CoAu2Sn6 [P21/c] by r2SCAN => electrons per atom (filled shells, Co 3d) 8.0, band centre from the Fermi level (filled shells, Co 3d) -1.80 eV, electrons per atom (filled shells, Au 5d) 9.6, band centre from the Fermi level (filled shells, Au 5d) -5.15 eV, electrons per atom (filled shells, Sn 5s) 1.6, band centre from the Fermi level (filled shells, Sn 5s) -7.05 eV
WNbTaTi [F$\bar{4}$3m] by r2SCAN => electrons per atom (filled shells, Ti 3d) 2.9, band centre from the Fermi level (filled shells, Ti 3d) -1.31 eV, electrons per atom (filled shells, Ta 5d) 4.0, band centre from the Fermi level (filled shells, Ta 5d) -1.83 eV, electrons per atom (filled shells, Nb 4d) 4.3, band centre from the Fermi level (filled shells, Nb 4d) -1.88 eV
Fe$_{3}$TlTe$_{3}$ [P2$_{1}$/m] by r2SCAN => electrons per atom (filled shells, Tl 6s) 1.9, band centre from the Fermi level (filled shells, Tl 6s) -5.30 eV, electrons per atom (filled shells, Tl 6p) 1.1, electrons per atom (filled shells, Fe 3d) 6.7, band centre from the Fermi level (filled shells, Fe 3d) -2.96 eV, electrons per atom (filled shells, Te 5s) 1.8
Pd6Au3Ga [P21/m] by r2SCAN => electrons per atom (filled shells, Ga 4p) 2.0, band centre from the Fermi level (filled shells, Ga 4p) -3.94 eV